Relaxed structures from a DFT study of these cases:
- an O vacancy with added H near the interface of SiO2 on Si(001)
- an O vacancy near the interface of SiO2 on Si(001)

They can include metastable forms and reference structures, such as a clean host or a free molecule. Learned potentials proposed many of the starting structures, and made any amorphous part.

A periodic cell (H7O85Si166, net moment 1 μB), relaxed in r2SCAN:
258
Lattice="12.1738 0 0 0 12.1738 0 -0.3008 0.1299 29.8115" pbc="T T T"
O 5.981 6.076 0.094
Si 9.373 11.249 0.105
O 3.818 1.39 0.205
Si 2.47 8.946 0.404
Si 2.27 0.923 0.539
O 10.434 10.092 0.474
Si 4.492 5.555 0.63
Si 11.736 7.676 0.627
Si 7.128 10.569 0.623
Si 5.297 1.923 0.692
Si 11.92 3.912 0.724
Si 7.468 6.625 0.666
Si 9.572 3.289 0.884
O 9.892 0.311 0.998
Si 2.336 10.981 1.677
Si 3.53 7.34 1.822
Si 6.125 0.083 1.917
Si 1.129 2.439 1.943
Si 7.214 8.595 1.928
Si 10.921 9.432 1.919
Si 8.428 4.974 2.024
Si 12.116 5.87 1.977
Si 4.834 3.74 2.062
Si 9.675 1.398 2.207
Si 4.187 11.564 3.141
Si 5.337 8.015 3.237
Si 0.529 10.419 3.158
Si 2.932 3.147 3.308
Si 1.777 6.644 3.257
Si 9.052 9.099 3.325
Si 7.818 0.695 3.423
Si 11.594 1.788 3.44
Si 6.657 4.293 3.399
Si 10.261 5.561 3.379
Si 1.139 8.554 4.54
Si 3.56 1.227 4.553
Si 6.008 6.187 4.636
Si 4.764 9.81 4.626
Si 10.893 3.685 4.685
Si 2.38 4.923 4.719
Si 8.455 10.97 4.661
Si -0.034 12.116 4.713
Si 7.222 2.492 4.775
Si 9.668 7.351 4.753
Si 1.793 0.618 6.009
Si 5.348 1.848 6.006
Si 0.536 4.313 6.042
Si 4.218 5.538 6.034
Si 11.535 7.98 6.016
Si 2.942 9.165 5.971
Si 6.608 10.378 6.005
Si 10.275 11.565 6.037
Si 9.081 3.08 6.068
Si 7.817 6.745 6.053
Si 6.002 0.038 7.364
Si 9.687 1.238 7.387
Si 1.161 2.462 7.363
Si 4.795 3.686 7.374
Si 8.448 4.91 7.403
Si -0.059 6.143 7.386
Si 3.581 7.362 7.375
Si 7.222 8.57 7.403
Si 10.892 9.769 7.413
Si 2.369 10.978 7.376
Si 7.84 0.65 8.72
Si 11.51 1.869 8.735
Si 2.976 3.089 8.734
Si 6.622 4.277 8.748
Si 10.285 5.529 8.745
Si 1.765 6.735 8.743
Si 4.188 11.6 8.731
Si 5.405 7.95 8.759
Si 9.058 9.159 8.771
Si 0.54 10.411 8.754
Si -0.058 0.074 10.118
Si 3.584 1.264 10.094
Si 7.251 2.462 10.104
Si 10.91 3.699 10.104
Si 2.384 4.905 10.106
Si 6.007 6.098 10.118
Si 9.652 7.314 10.129
Si 1.136 8.563 10.082
Si 4.811 9.797 10.088
Si 8.453 11.019 10.097
Si 5.417 1.858 11.448
Si 2.972 9.183 11.401
Si 1.761 0.696 11.485
Si 9.076 3.101 11.463
Si 0.578 4.279 11.473
Si 4.189 5.502 11.5
Si 7.829 6.687 11.502
Si 11.493 7.934 11.452
Si 6.624 10.42 11.452
Si 10.275 11.652 11.458
Si 2.356 10.992 12.749
Si 6.024 0.064 12.84
Si 9.692 1.314 12.849
Si -0.017 6.106 12.805
Si 3.579 7.392 12.781
Si 7.203 8.57 12.769
Si 10.847 9.784 12.754
Si 1.18 2.499 12.924
Si 4.792 3.647 12.85
Si 8.447 4.859 12.904
Si 5.385 8.012 14.141
Si 9.002 9.22 14.101
Si 0.521 10.353 14.06
Si 4.152 11.586 14.128
Si 7.854 0.746 14.202
Si 10.362 5.5 14.171
Si 1.806 6.755 14.159
Si 11.5 1.9 14.27
Si 3.041 3.041 14.318
Si 6.571 4.236 14.266
Si 9.733 7.402 15.372
Si 2.731 5.05 15.465
Si 6.009 6.2 15.453
Si 1.119 8.569 15.488
Si 4.791 9.811 15.539
Si 8.404 11.053 15.485
Si -0.102 12.123 15.453
Si 3.583 1.12 15.641
Si 10.848 3.715 15.676
Si 7.112 2.404 15.755
H 1.225 5.201 16.463
Si 7.961 6.639 16.616
Si 1.779 0.111 16.818
Si 11.338 8.349 16.776
Si 2.858 9.375 16.812
Si 6.443 10.946 16.79
Si 10.336 11.305 16.793
Si 8.816 3.582 16.891
Si 5.522 1.057 17.014
Si 4.39 5.61 17.022
O 8.273 5.114 17.129
Si 0.204 4.452 17.35
O 10.811 9.807 17.296
O 2.337 10.832 17.34
H 4.841 4.352 17.689
O 7.837 7.693 17.856
H 10.113 12.147 17.997
O 11.574 7.51 18.149
O 3.097 8.427 18.145
O 1.257 0.79 18.205
O 1.141 3.389 18.165
O 6.845 10.192 18.207
O 9.17 3.148 18.432
Si 4.166 7.313 18.665
Si 11.594 6.054 18.843
Si 7.031 8.701 18.816
O 5.555 8.073 19.021
Si 1.588 2.116 19.051
Si 4.602 1.35 19.223
O 10.075 5.626 19.227
O 3.192 2.192 19.277
Si 9.535 4.157 19.657
O 4.325 12.024 19.821
O 3.684 6.716 20.124
O 5.612 2.146 20.211
O 0.357 6.158 20.151
O 7.873 8.822 20.186
O 0.751 2.01 20.435
O 10.74 3.447 20.44
O 8.243 4.443 20.537
H 2.131 10.972 20.559
O 5.993 5.681 20.835
H 2.357 7.849 20.969
Si 3.446 11.377 21.049
O 10.546 0.905 21.123
O 7.97 1.518 21.135
O 8.661 11.179 21.102
Si 11.497 2.228 21.16
Si 4.634 6.344 21.409
Si 8.124 9.708 21.516
Si 6.498 2.022 21.558
Si 7.15 4.871 21.612
Si 0.494 6.859 21.603
O 1.655 7.978 21.617
Si 9.076 0.458 21.653
O 4.211 10.101 21.682
O 11.289 7.589 22.016
O 3.286 0.329 22.208
O 6.583 3.489 22.245
O 5.005 7.686 22.213
O 3.911 5.236 22.335
O 6.724 9.766 22.308
O 9.236 9.082 22.484
O 5.808 1.011 22.628
O 0.773 5.646 22.637
Si 5.223 9.244 22.588
O 11.735 2.683 22.693
O 7.699 5.824 22.799
Si 4.287 1.104 23.208
O 3.862 2.658 23.169
O 9.925 4.589 23.175
Si 10.393 8.225 23.186
O 9.013 0.496 23.271
Si 3.826 4.205 23.586
Si 10.953 3.527 23.832
Si 8.916 5.659 23.856
O 9.69 7.055 24.07
Si 1.047 5.287 24.178
O 11.309 9.111 24.195
O 4.979 9.426 24.188
O 2.407 4.447 24.31
O 11.294 0.258 24.45
Si 9.834 0.932 24.583
O 4.224 0.428 24.683
O 10.05 2.527 24.718
O -0.149 4.335 24.733
O 5.004 4.502 24.665
O 1.138 6.651 25.023
O 1.683 11.987 24.962
O 4.796 7.044 25.121
O 8.392 5.114 25.272
Si 5.428 8.497 25.443
O 7.054 8.479 25.594
Si 0.206 12.157 25.6
Si 4.926 5.61 25.845
Si 11.176 9.361 25.802
Si 3.069 12.262 25.765
O 9.066 0.447 25.895
O 9.58 9.414 26.046
O -0.264 10.741 26.272
Si 1.109 7.364 26.472
O 2.254 8.508 26.499
O 0.302 1.31 26.568
O 11.854 8.126 26.621
Si 8.074 9.256 26.595
O 2.899 1.385 26.731
Si 7.738 5.066 26.742
O 6.264 5.723 26.735
O 3.293 10.993 26.733
O 3.656 5.253 26.758
O 7.458 10.743 26.795
O 4.813 8.966 26.87
O 7.457 3.539 27.173
Si 8.278 12.085 27.176
Si 3.318 9.465 27.252
Si 1.548 1.921 27.457
O 1.742 3.542 27.615
O 1.366 6.198 27.589
O 7.27 1.022 27.759
Si 2.465 5.002 27.809
O 8.715 5.867 27.762
O 8.187 8.471 28.002
O 9.328 11.714 28.348
Si 7.287 2.507 28.397
Si 8.74 7.153 28.783
O 3.026 9.367 28.842
O 1.267 1.204 28.885
H -0.155 4.284 29.127
O 5.894 2.61 29.233
H 6.043 10.482 29.189
O 8.564 2.795 29.339
O 3.158 5.157 29.269
O 10.272 7.418 29.316
O 0.674 8.457 29.808

A periodic cell (H7O85Si166, charge -1), relaxed in r2SCAN:
258
Lattice="12.1738 0 0 0 12.1738 0 -0.3008 0.1299 29.8115" pbc="T T T"
O 0.951 8.342 0.001
O 5.956 6.099 0.089
Si 9.34 11.258 0.13
O 3.799 1.408 0.212
Si 2.449 8.96 0.401
Si 2.252 0.935 0.548
O 10.388 10.087 0.489
Si 4.47 5.573 0.625
Si 11.715 7.689 0.636
Si 7.093 10.588 0.631
Si 5.284 1.938 0.685
Si 11.889 3.927 0.728
Si 7.446 6.643 0.658
Si 9.542 3.297 0.89
O 9.866 0.308 1.036
Si 2.304 10.995 1.682
Si 3.497 7.353 1.822
Si 6.092 0.102 1.926
Si 1.096 2.453 1.945
Si 7.181 8.608 1.93
Si 10.886 9.44 1.935
Si 8.392 4.986 2.025
Si 12.08 5.883 1.988
Si 4.808 3.757 2.055
Si 9.64 1.415 2.226
Si 4.148 11.585 3.149
Si 5.299 8.032 3.239
Si 0.486 10.444 3.164
Si 2.899 3.169 3.305
Si 1.738 6.666 3.262
Si 9.011 9.117 3.338
Si 7.778 0.718 3.439
Si 6.618 4.313 3.407
Si 10.218 5.581 3.387
Si 11.557 1.815 3.453
Si 1.087 8.578 4.543
Si 3.512 1.25 4.559
Si 5.96 6.206 4.644
Si 4.717 9.827 4.629
Si 10.843 3.708 4.699
Si 2.334 4.941 4.721
Si 8.406 10.99 4.675
Si 12.09 12.14 4.725
Si 7.169 2.511 4.792
Si 9.614 7.367 4.767
Si 1.742 0.647 6.017
Si 5.291 1.866 6.024
Si 4.164 5.562 6.04
Si 11.483 8.005 6.024
Si 2.885 9.192 5.972
Si 6.553 10.4 6.014
Si 9.026 3.107 6.085
Si 0.486 4.341 6.052
Si 7.76 6.767 6.069
Si 10.221 11.595 6.053
Si 5.933 0.049 7.386
Si 9.619 1.266 7.41
Si 1.1 2.489 7.375
Si 4.732 3.709 7.384
Si 8.385 4.935 7.425
Si 12.056 6.17 7.398
Si 3.51 7.388 7.373
Si 7.156 8.595 7.416
Si 10.837 9.794 7.422
Si 2.314 11.007 7.382
Si 7.76 0.676 8.743
Si 2.912 3.119 8.748
Si 11.446 1.901 8.751
Si 6.549 4.306 8.764
Si 10.224 5.564 8.762
Si 1.703 6.761 8.759
Si 5.32 7.986 8.758
Si 8.995 9.191 8.775
Si 0.486 10.444 8.761
Si 4.115 11.614 8.765
Si 12.051 0.102 10.129
Si 3.511 1.294 10.113
Si 7.16 2.491 10.132
Si 10.842 3.731 10.121
Si 2.308 4.928 10.128
Si 5.905 6.139 10.109
Si 9.582 7.356 10.14
Si 1.075 8.598 10.091
Si 4.717 9.8 10.132
Si 8.386 11.042 10.11
Si 1.689 0.733 11.502
Si 5.321 1.899 11.498
Si 8.995 3.131 11.465
Si 0.506 4.309 11.504
Si 4.109 5.53 11.524
Si 7.72 6.738 11.468
Si 11.432 7.988 11.456
Si 2.881 9.169 11.475
Si 6.55 10.441 11.46
Si 10.206 11.69 11.47
Si 5.968 0.086 12.85
Si 8.313 4.914 12.843
Si -0.114 6.158 12.803
Si 7.11 8.593 12.783
Si 10.788 9.831 12.774
Si 2.287 11.032 12.768
Si 9.652 1.359 12.86
Si 4.693 3.695 12.908
Si 3.454 7.354 12.88
Si 1.097 2.519 12.963
Si 10.205 5.545 14.061
Si 8.929 9.24 14.097
Si 0.451 10.448 14.097
Si 4.101 11.607 14.135
Si 7.813 0.775 14.188
Si 5.299 8.015 14.178
Si 11.399 2.016 14.327
Si 6.505 4.268 14.28
Si 1.654 6.694 14.288
Si 2.927 3.108 14.388
Si 9.638 7.405 15.343
Si 5.901 6.202 15.507
Si 1.061 8.637 15.474
Si 8.375 11.08 15.464
Si 12.016 12.221 15.527
Si 3.564 1.155 15.631
Si 10.907 3.974 15.624
Si 4.717 9.835 15.561
Si 7.135 2.441 15.745
Si 2.258 4.929 15.806
Si 7.891 6.628 16.637
Si 11.294 8.319 16.727
Si 8.887 3.64 16.828
Si 6.419 10.959 16.756
Si 10.291 11.278 16.824
Si 1.773 0.212 16.852
Si 2.776 9.438 16.857
Si 5.531 1.071 16.986
Si 4.215 5.605 17.027
O 8.215 5.114 17.156
O 10.743 9.758 17.296
Si 0.626 4.212 17.432
O 2.267 10.904 17.388
H -0.145 2.922 17.561
H 4.74 4.402 17.741
O 7.828 7.691 17.877
O 11.666 7.407 18.014
H 10.025 12.067 18.055
O 1.402 1.028 18.202
O 3.033 8.478 18.18
O 6.857 10.21 18.166
O 9.189 3.097 18.356
O 1.793 3.67 18.588
Si 11.805 5.937 18.686
Si 4.115 7.343 18.651
Si 7.002 8.724 18.791
O 10.29 5.456 19.04
O 5.514 8.117 18.951
Si 1.85 2.199 19.229
Si 4.811 1.21 19.276
O 3.401 1.944 19.608
Si 9.641 4.077 19.568
O 4.648 11.86 19.874
O 0.428 6.181 20.084
O 5.9 2.015 20.166
O 3.723 6.765 20.15
O 7.812 8.852 20.181
O 10.763 3.303 20.411
O 0.878 1.986 20.522
O 8.384 4.521 20.461
H 2.291 11.066 20.473
O 6.07 5.694 20.754
H 2.39 7.896 21.016
Si 3.615 11.325 21.032
O 8.689 11.181 21.108
O 10.704 0.794 21.205
O 8.192 1.576 21.238
Si 11.594 2.168 21.174
Si 4.718 6.334 21.374
Si 7.257 4.904 21.515
Si 0.515 6.857 21.539
Si 8.122 9.717 21.508
Si 6.682 2.025 21.572
O 1.647 8.004 21.619
Si 9.206 0.412 21.701
O 4.2 9.964 21.685
O 11.295 7.558 21.972
O 3.5 0.254 22.218
O 6.691 3.53 22.167
O 5.129 7.625 22.249
O 4.009 5.201 22.285
O 6.742 9.798 22.339
O 9.238 9.049 22.446
O 0.797 5.645 22.585
Si 5.267 9.195 22.604
O 5.974 1.065 22.685
O 11.784 2.689 22.698
O 7.766 5.852 22.732
Si 10.411 8.207 23.14
Si 4.433 1.099 23.218
O 3.944 2.634 23.15
O 9.951 4.578 23.18
O 9.093 0.394 23.32
Si 3.888 4.188 23.541
Si 10.996 3.527 23.823
Si 8.941 5.663 23.828
Si 1.095 5.286 24.119
O 9.726 7.051 24.061
O 11.318 9.115 24.144
O 2.454 4.437 24.234
O 5 9.403 24.201
O 11.378 0.263 24.437
Si 9.911 0.914 24.599
O 5.041 4.495 24.65
O 4.321 0.453 24.712
O 10.099 2.515 24.709
O -0.101 4.351 24.71
O 1.218 6.646 24.975
O 1.767 11.987 24.954
O 4.799 7.035 25.137
O 8.379 5.134 25.244
Si 5.446 8.481 25.459
O 7.074 8.47 25.602
Si 0.283 12.137 25.581
Si 4.937 5.59 25.835
Si 11.207 9.348 25.753
Si 3.146 12.272 25.768
O 9.17 0.452 25.936
O 9.616 9.408 26.035
O -0.203 10.714 26.229
Si 1.147 7.355 26.421
O 2.279 8.513 26.486
O 0.355 1.283 26.559
O 11.884 8.101 26.556
Si 8.105 9.264 26.579
Si 7.747 5.078 26.722
O 3.669 5.208 26.74
O 6.265 5.718 26.739
O 3.35 10.995 26.736
O 2.947 1.382 26.751
O 7.499 10.759 26.761
O 4.835 8.949 26.891
O 7.478 3.551 27.166
Si 8.31 12.097 27.173
Si 3.338 9.465 27.253
Si 1.581 1.907 27.458
O 1.383 6.192 27.546
O 1.75 3.53 27.616
O 7.281 1.035 27.72
O 8.716 5.889 27.743
Si 2.471 4.993 27.79
O 8.201 8.498 27.999
Si 7.283 2.511 28.38
O 9.316 11.728 28.381
Si 8.731 7.168 28.775
O 3.009 9.376 28.839
O 1.268 1.201 28.885
H -0.183 4.307 29.132
O 5.883 2.6 29.213
H 6.019 10.509 29.188
O 8.546 2.79 29.344
O 3.15 5.173 29.254
O 10.259 7.426 29.319

A periodic cell (H7O85Si166, charge +3), relaxed in r2SCAN:
258
Lattice="12.1738 0 0 0 12.1738 0 -0.3008 0.1299 29.8115" pbc="T T T"
O 0.985 8.326 -0.002
O 5.994 6.055 0.106
Si 9.373 11.252 0.082
O 3.822 1.378 0.207
Si 2.477 8.952 0.406
Si 2.267 0.93 0.525
O 10.43 10.092 0.463
Si 4.507 5.543 0.647
Si 11.743 7.677 0.62
Si 7.13 10.557 0.612
Si 5.3 1.909 0.697
Si 11.925 3.902 0.729
Si 7.482 6.609 0.663
Si 9.577 3.281 0.88
O 9.885 0.307 0.987
Si 2.33 10.983 1.674
Si 3.536 7.334 1.822
Si 6.127 0.063 1.917
Si 7.221 8.581 1.921
Si 10.918 9.43 1.905
Si 1.129 2.426 1.951
Si 8.434 4.957 2.031
Si 12.119 5.864 1.974
Si 4.838 3.721 2.075
Si 9.674 1.385 2.2
Si 4.187 11.543 3.138
Si 5.346 7.994 3.234
Si 0.527 10.403 3.156
Si 2.935 3.123 3.317
Si 1.784 6.624 3.253
Si 9.057 9.076 3.319
Si 7.822 0.669 3.422
Si 11.595 1.76 3.44
Si 6.665 4.265 3.406
Si 10.27 5.536 3.382
Si 1.139 8.53 4.535
Si 3.562 1.199 4.558
Si 6.01 6.16 4.635
Si 4.764 9.784 4.623
Si 10.898 3.655 4.687
Si 2.38 4.9 4.721
Si 8.458 10.941 4.658
Si -0.034 12.088 4.719
Si 7.225 2.459 4.783
Si 9.669 7.324 4.751
Si 1.799 0.58 6.015
Si 5.351 1.807 6.014
Si 0.541 4.274 6.047
Si 4.222 5.506 6.033
Si 11.54 7.942 6.013
Si 2.944 9.129 5.968
Si 6.611 10.343 5.999
Si 10.276 11.527 6.04
Si 9.088 3.043 6.072
Si 7.82 6.709 6.052
Si 9.684 1.195 7.392
Si 1.166 2.42 7.371
Si 4.799 3.651 7.372
Si 8.451 4.872 7.405
Si -0.06 6.102 7.388
Si 3.58 7.324 7.377
Si 7.221 8.533 7.397
Si 10.896 9.725 7.412
Si 2.377 10.936 7.381
Si 6 12.162 7.371
Si 7.835 0.596 8.726
Si 11.511 1.815 8.738
Si 2.989 3.041 8.736
Si 6.626 4.232 8.749
Si 1.766 6.681 8.747
Si 10.287 5.484 8.75
Si 5.408 7.909 8.757
Si 9.06 9.107 8.764
Si 0.547 10.357 8.753
Si 4.195 11.533 8.752
Si 3.602 1.212 10.096
Si 7.242 2.408 10.109
Si 10.902 3.642 10.102
Si 2.386 4.849 10.113
Si 6.018 6.061 10.107
Si 9.649 7.269 10.137
Si 1.139 8.509 10.087
Si 4.813 9.724 10.127
Si 8.449 10.955 10.093
Si -0.061 12.185 10.117
Si 2.966 9.083 11.438
Si 1.771 0.634 11.461
Si 5.429 1.784 11.481
Si 9.067 3.038 11.461
Si 0.57 4.212 11.469
Si 4.209 5.449 11.485
Si 7.827 6.64 11.509
Si 11.498 7.889 11.456
Si 6.648 10.336 11.479
Si 10.267 11.58 11.456
Si 2.379 10.942 12.731
Si 9.669 1.234 12.836
Si 4.83 3.611 12.838
Si -0.025 6.047 12.79
Si 3.59 7.284 12.832
Si 7.22 8.496 12.828
Si 10.829 9.725 12.775
Si 1.174 2.415 12.911
Si 8.425 4.796 12.89
Si 6.081 12.158 12.87
Si 0.533 10.338 14.031
Si 10.343 5.427 14.125
Si 4.192 11.466 14.116
Si 11.477 1.804 14.249
Si 1.786 6.605 14.19
Si 5.391 7.932 14.199
Si 9.027 9.136 14.186
Si 7.904 0.652 14.274
Si 3.045 3.004 14.256
Si 6.582 4.178 14.295
Si 9.688 7.238 15.436
Si 1.197 8.539 15.371
Si 3.715 1.113 15.537
Si 5.966 6.107 15.522
Si 11.988 12.04 15.519
Si 10.8 3.649 15.613
Si 4.819 9.746 15.608
Si 8.455 10.958 15.604
Si 2.486 4.852 15.658
Si 7.125 2.346 15.779
Si 1.914 12.162 16.426
Si 11.46 8.161 16.609
Si 7.901 6.549 16.737
Si 0.686 3.801 16.751
Si 2.846 9.339 16.827
Si 8.812 3.513 16.947
Si 6.453 10.916 16.872
Si 10.401 11.036 16.967
Si 5.512 1.055 17.075
Si 4.299 5.532 17.076
O 8.265 5.034 17.257
O 2.307 10.848 17.316
O 10.952 9.505 17.387
O 1.04 2.323 17.499
H 4.783 4.321 17.803
O 0.162 7.023 17.889
O 7.791 7.627 17.954
H 1.04 7.445 18.054
O 2.9 8.322 18.152
H 10.266 11.789 18.236
O 6.855 10.173 18.285
O 9.244 3.088 18.476
O 0.835 4.412 18.544
Si 4.083 7.279 18.694
O 10.525 5.436 18.843
O 5.442 8.123 18.934
Si 6.972 8.669 18.884
Si 1.476 2.745 19.024
Si -0.103 5.753 19.022
Si 4.434 1.511 19.211
O 3.05 2.498 19.173
Si 9.615 4.238 19.563
O 3.993 12.222 19.767
O 0.618 2.186 20.239
O 5.476 2.237 20.204
O 3.647 6.724 20.169
O 8.371 4.883 20.311
O 0.522 6.319 20.327
O 7.779 8.774 20.27
O 10.684 3.607 20.565
H 1.996 11.044 20.74
O 6.021 5.812 20.813
O 10.498 0.99 21.015
O 7.889 1.435 20.981
O 8.73 11.145 21.065
Si 3.329 11.514 21.114
Si 11.419 2.308 21.162
H 2.451 8.015 21.31
Si 4.665 6.431 21.444
Si 6.491 2.079 21.476
Si 7.264 5.028 21.488
Si 9.046 0.466 21.581
Si 8.105 9.727 21.555
O 4.211 10.273 21.664
Si 0.543 6.997 21.825
O 1.67 8.143 21.856
O 6.796 3.572 22.012
O 11.286 7.665 22.08
O 4.984 7.84 22.143
O 3.258 0.491 22.24
O 6.702 9.916 22.315
O 3.975 5.339 22.397
O 9.182 9.076 22.54
O 5.811 1.143 22.61
Si 5.202 9.386 22.59
O 11.751 2.688 22.683
O 0.786 5.709 22.745
O 7.788 5.895 22.738
O 9.021 0.569 23.189
Si 4.303 1.222 23.24
O 3.91 2.781 23.174
O 9.971 4.62 23.208
Si 10.366 8.273 23.27
Si 3.869 4.306 23.655
Si 10.971 3.528 23.861
Si 8.935 5.681 23.874
O 9.71 7.07 24.134
O 11.294 9.165 24.247
O 4.952 9.505 24.184
Si 1.055 5.308 24.289
O 11.288 0.273 24.429
O 2.447 4.526 24.368
Si 9.819 0.932 24.552
O 4.232 0.506 24.686
O 10.04 2.526 24.703
O 5.048 4.57 24.725
O -0.109 4.287 24.768
O 1.686 12.038 24.954
O 1.078 6.671 25.12
O 4.807 7.107 25.101
O 8.333 5.12 25.246
Si 5.424 8.565 25.437
O 7.05 8.543 25.567
Si 0.206 12.209 25.596
Si 3.069 0.142 25.769
O 9.024 0.417 25.83
Si 4.941 5.701 25.891
Si 11.168 9.425 25.862
O 9.569 9.468 26.077
O -0.266 10.809 26.297
O 0.299 1.374 26.544
O 2.247 8.556 26.515
Si 1.094 7.422 26.555
Si 8.057 9.287 26.612
O 2.896 1.441 26.724
Si 7.728 5.106 26.747
O 11.846 8.197 26.689
O 3.295 11.041 26.727
O 3.655 5.359 26.784
O 6.28 5.826 26.77
O 7.428 10.765 26.825
O 4.81 9.017 26.865
O 7.411 3.592 27.186
Si 8.267 12.106 27.161
Si 3.317 9.516 27.26
Si 1.543 1.979 27.448
O 1.743 3.602 27.59
O 7.28 1.066 27.723
O 8.753 5.886 27.73
O 1.373 6.261 27.668
Si 2.47 5.052 27.837
O 8.169 8.469 27.999
O 9.328 11.739 28.327
Si 7.283 2.534 28.394
Si 8.751 7.156 28.773
O 1.266 1.255 28.873
O 3.031 9.406 28.85
H -0.14 4.26 29.133
O 5.901 2.604 29.249
H 6.026 10.463 29.193
O 8.572 2.815 29.324
O 3.173 5.138 29.293
O 10.279 7.426 29.309
